Crystal, Space group, System, Theory, Remark, Result
ZrTeS₄, -, "Sb atom occupying a S lattice site (next to 2 Te and 1 Zr) in a sheet, 1 in every 48 substituted", DFT (LDA), -, net spin moment of the cell 1 μB; largest spin moment on one atom 0.492 μB
CsCl₂, "I4/mmm, tetragonal", "neutral Cl vacancy defect (6-fold site), supercell of 30 atoms", EV93, -, net spin moment of the cell 1.002 μB; largest spin moment on one atom 0.453 μB
AuRbI₄O₁₂, "C2, monoclinic", "neutral Au on the I site (site 1 of 2), supercell of 36 atoms", MS-B86bl, -, net spin moment of the cell 1.999 μB; largest spin moment on one atom 0.719 μB
ScCsS₂, "R3m, rhombohedral", "Sb atom occupying a S lattice site (site 2 of 2), 1 in every 14 substituted", r²SCAN+rVV10, -, net spin moment of the cell 1 μB; largest spin moment on one atom 0.388 μB
K4HClBr2, P2/m, "neutral Cu interstitial, 32-atom cell", DFT-PBEsol, -, net spin moment of the cell 1 μB; largest spin moment on one atom 0.100 μB
InZn₃AgS₅, "P1, triclinic", "Sb atom occupying a S lattice site (site 2 of 10), 1 in every 20 substituted", vdW-DF2, -, net spin moment of the cell 1 μB; largest spin moment on one atom 0.230 μB
Sn₂Si₅CGe₆, "P1, triclinic", "neutral Cu interstitial defect, supercell of 28 atoms", vdW-DF2, doubtful, net spin moment of the cell 0.002 μB; largest spin moment on one atom 0.000 μB
cinnabar CdTe, "P3₁21, trigonal", "W atom occupying a Cd lattice site, 1 in every 12 substituted", DFT (LDA), "doubtful: the moment doesn't fit the electron count, so bands are partly filled on this k-mesh", net spin moment of the cell 1.889 μB; largest spin moment on one atom 1.113 μB
Ti₂Si₅C₇, "R3m, rhombohedral", "N atom occupying a C lattice site (site 6 of 7), doped with 3.57% nitrogen", DFT-r2SCAN, doubtful, net spin moment of the cell 0.250 μB; largest spin moment on one atom 0.038 μB
SnSr₂Se₄, "Ama2, orthorhombic", "Bi atom occupying a Se lattice site (4-fold site), 1 in every 16 substituted", r²SCAN+D3(BJ)-ATM, -, net spin moment of the cell 1 μB; largest spin moment on one atom 0.344 μB
MgCd2S3, P3m1, "Bi substituting for S (site 1 of 6), 1 in 18", TASK, -, net spin moment of the cell 1.006 μB; largest spin moment on one atom 0.380 μB
2H-InAs, -, "Pb atom occupying an In lattice site, 1 in every 24 substituted", DFT-PBEsol, doubtful, net spin moment of the cell 0.242 μB; largest spin moment on one atom 0.024 μB
Mn7Fe9, Pm-3m, "Zn substituting for Mn (site 3 of 3), 1 in 14", DFT-PBEsol, doubtful, net spin moment of the cell 47.78 μB
GaS, "R3̄m, rhombohedral", "Rh atom occupying a Ga lattice site, 1 in every 14 substituted", rVV10, -, net spin moment of the cell 2 μB; largest spin moment on one atom 0.997 μB
SrLa2RuO6, R-3, "neutral La vacancy, 30-atom cell", N12, "doubtful: the moment doesn't fit the electron count, so bands are partly filled on this k-mesh", net spin moment of the cell 3.838 μB; largest spin moment on one atom 1.850 μB
ordered W₀.₅Mo₀.₅S₀.₅Te₁.₅, "Cm, monoclinic", "As atom occupying a Te lattice site (site 1 of 3), 1 in every 12 substituted", HSEsol, doubtful, net spin moment of the cell 0.250 μB; largest spin moment on one atom 0.076 μB